formula & system & functional & remark & result \\
\hline
an isolated pair of neutral As and Os atoms & lowest electronic state found, head-on collision, by centre-of-mass energy & scalar-relativistic CCSD(T) & not checked against measurements & distance of closest approach (at 1000 eV) 0.673 Å \\
isolated neutral S–Ca atom pair & lowest state found, head-on (180° c.m. scattering), c.m. energies & scalar-relativistic CCSD(T) & not checked against measurements & distance of closest approach (at 3000 eV) 0.291 Å \\
isolated neutral Sc–Kr atom pair & lowest state found, head-on (180° c.m. scattering), c.m. energies & scalar-relativistic Hartree-Fock & not checked against measurements & distance of closest approach (at 1000 eV) 0.550 Å; distance of closest approach (at 3000 eV) 0.3807 Å \\
an isolated pair of neutral P and Se atoms & lowest electronic state found, head-on collision, by centre-of-mass energy & scalar-relativistic ωB97M-V & not checked against measurements & distance of closest approach (at 1 eV) 1.609 Å; distance of closest approach (at 3 eV) 1.553 Å; distance of closest approach (at 10 eV) 1.429 Å; distance of closest approach (at 30 eV) 1.244 Å; distance of closest approach (at 100 eV) 0.973 Å; distance of closest approach (at 300 eV) 0.722 Å \\
isolated neutral H–Zr atom pair & lowest state found, head-on (180° c.m. scattering), c.m. energies & scalar-relativistic CCSD(T) & not checked against measurements & distance of closest approach (at 1000 eV) 0.1811 Å; distance of closest approach (at 3000 eV) 0.0960 Å \\
an isolated pair of neutral Sr and Xe atoms & lowest electronic state found, head-on collision, by centre-of-mass energy & scalar-relativistic r²SCAN & not checked against measurements & distance of closest approach (at 1 eV) 2.813 Å; distance of closest approach (at 3 eV) 2.429 Å; distance of closest approach (at 10 eV) 2.034 Å; distance of closest approach (at 30 eV) 1.679 Å; distance of closest approach (at 100 eV) 1.291 Å; distance of closest approach (at 300 eV) 0.974 Å \\
isolated neutral B–Tl atom pair & lowest state found, head-on (180° c.m. scattering), c.m. energies & scalar-relativistic Hartree-Fock & not checked against measurements; lacks spin-orbit coupling, which matters here & distance of closest approach (at 1 eV) 1.819 Å; distance of closest approach (at 3 eV) 1.665 Å; distance of closest approach (at 10 eV) 1.415 Å; distance of closest approach (at 30 eV) 1.147 Å; distance of closest approach (at 100 eV) 0.869 Å \\
an isolated pair of neutral Sn and Pt atoms & lowest electronic state found, head-on collision, by centre-of-mass energy & scalar-relativistic r²SCAN & not checked against measurements & distance of closest approach (at 1000 eV) 0.757 Å; distance of closest approach (at 3000 eV) 0.558 Å \\
an isolated pair of neutral Ne and Nb atoms & lowest electronic state found, head-on collision, by centre-of-mass energy & scalar-relativistic MP2 & not checked against measurements & distance of closest approach (at 1 eV) 1.960 Å; distance of closest approach (at 3 eV) 1.727 Å; distance of closest approach (at 10 eV) 1.463 Å; distance of closest approach (at 30 eV) 1.199 Å; distance of closest approach (at 100 eV) 0.903 Å; distance of closest approach (at 300 eV) 0.679 Å \\
isolated neutral B–W atom pair & lowest state found, head-on (180° c.m. scattering), c.m. energies & scalar-relativistic Hartree-Fock & not checked against measurements; lacks spin-orbit coupling, which matters here & distance of closest approach (at 1 eV) 1.662 Å; distance of closest approach (at 3 eV) 1.542 Å; distance of closest approach (at 10 eV) 1.310 Å; distance of closest approach (at 30 eV) 1.073 Å; distance of closest approach (at 100 eV) 0.826 Å; distance of closest approach (at 300 eV) 0.616 Å \\
an isolated pair of neutral Rb and Hg atoms & lowest electronic state found, head-on collision, by centre-of-mass energy & scalar-relativistic ωB97M-V & not checked against measurements & distance of closest approach (at 1 eV) 2.682 Å; distance of closest approach (at 3 eV) 2.309 Å; distance of closest approach (at 10 eV) 1.885 Å; distance of closest approach (at 30 eV) 1.548 Å; distance of closest approach (at 100 eV) 1.226 Å; distance of closest approach (at 300 eV) 0.969 Å \\
isolated neutral Ca–Rb atom pair & lowest state found, head-on (180° c.m. scattering), c.m. energies & scalar-relativistic ωB97M-V & not checked against measurements & distance of closest approach (at 1000 eV) 0.551 Å; distance of closest approach (at 3000 eV) 0.379 Å \\
isolated neutral Al–Ca atom pair & lowest state found, head-on (180° c.m. scattering), c.m. energies & scalar-relativistic ωB97M-V & not checked against measurements & distance of closest approach (at 1000 eV) 0.4257 Å; distance of closest approach (at 3000 eV) 0.2642 Å \\
isolated neutral Ag–Te atom pair & lowest state found, head-on (180° c.m. scattering), c.m. energies & scalar-relativistic r²SCAN & not checked against measurements & distance of closest approach (at 1000 eV) 0.723 Å; distance of closest approach (at 3000 eV) 0.523 Å \\
an isolated pair of neutral Li and Os atoms & lowest electronic state found, head-on collision, by centre-of-mass energy & scalar-relativistic CCSD(T) & not checked against measurements; lacks spin-orbit coupling, which matters here & distance of closest approach (at 1 eV) 1.618 Å; distance of closest approach (at 3 eV) 1.468 Å; distance of closest approach (at 10 eV) 1.218 Å; distance of closest approach (at 30 eV) 0.980 Å; distance of closest approach (at 100 eV) 0.738 Å \\
isolated neutral Ca–Cd atom pair & lowest state found, head-on (180° c.m. scattering), c.m. energies & scalar-relativistic r²SCAN & not checked against measurements & distance of closest approach (at 1 eV) 2.536 Å; distance of closest approach (at 3 eV) 2.140 Å; distance of closest approach (at 10 eV) 1.738 Å; distance of closest approach (at 30 eV) 1.403 Å; distance of closest approach (at 100 eV) 1.082 Å; distance of closest approach (at 300 eV) 0.825 Å \\
isolated neutral Br–Lu atom pair & lowest state found, head-on (180° c.m. scattering), c.m. energies & scalar-relativistic LDA & not checked against measurements & distance of closest approach (at 1000 eV) 0.672 Å; distance of closest approach (at 3000 eV) 0.4962 Å \\
isolated neutral H–Ag atom pair & lowest state found, head-on (180° c.m. scattering), c.m. energies & scalar-relativistic MP2 & not checked against measurements & distance of closest approach (at 1 eV) 1.109 Å; distance of closest approach (at 3 eV) 1.031 Å; distance of closest approach (at 10 eV) 0.882 Å; distance of closest approach (at 30 eV) 0.704 Å; distance of closest approach (at 100 eV) 0.508 Å; distance of closest approach (at 300 eV) 0.3465 Å \\
isolated neutral Sc–Xe atom pair & lowest state found, head-on (180° c.m. scattering), c.m. energies & scalar-relativistic ωB97M-V & not checked against measurements & distance of closest approach (at 1000 eV) 0.613 Å; distance of closest approach (at 3000 eV) 0.4248 Å \\
an isolated pair of neutral Zn and Lu atoms & lowest electronic state found, head-on collision, by centre-of-mass energy & scalar-relativistic Hartree-Fock & not checked against measurements & distance of closest approach (at 1 eV) 2.431 Å; distance of closest approach (at 3 eV) 2.113 Å; distance of closest approach (at 10 eV) 1.713 Å; distance of closest approach (at 30 eV) 1.393 Å; distance of closest approach (at 100 eV) 1.100 Å; distance of closest approach (at 300 eV) 0.864 Å \\
an isolated pair of neutral Ar and Tl atoms & lowest electronic state found, head-on collision, by centre-of-mass energy & scalar-relativistic Hartree-Fock & not checked against measurements & distance of closest approach (at 300 eV) 0.875 Å; distance of closest approach (at 1000 eV) 0.631 Å; distance of closest approach (at 3000 eV) 0.4408 Å \\
isolated neutral Kr–Sr atom pair & lowest state found, head-on (180° c.m. scattering), c.m. energies & scalar-relativistic CCSD(T) & not checked against measurements & distance of closest approach (at 1 eV) 2.653 Å; distance of closest approach (at 3 eV) 2.283 Å; distance of closest approach (at 10 eV) 1.907 Å; distance of closest approach (at 30 eV) 1.564 Å; distance of closest approach (at 300 eV) 0.892 Å; distance of closest approach (at 1000 eV) 0.629 Å \\
an isolated pair of neutral Ga and Tl atoms & lowest electronic state found, head-on collision, by centre-of-mass energy & scalar-relativistic LDA & not checked against measurements; lacks spin-orbit coupling, which matters here & distance of closest approach (at 1 eV) 1.952 Å; distance of closest approach (at 3 eV) 1.842 Å; distance of closest approach (at 10 eV) 1.644 Å; distance of closest approach (at 30 eV) 1.418 Å; distance of closest approach (at 100 eV) 1.157 Å \\
isolated neutral Zr–Te atom pair & lowest state found, head-on (180° c.m. scattering), c.m. energies & scalar-relativistic Hartree-Fock & not checked against measurements & distance of closest approach (at 1000 eV) 0.706 Å; distance of closest approach (at 3000 eV) 0.500 Å \\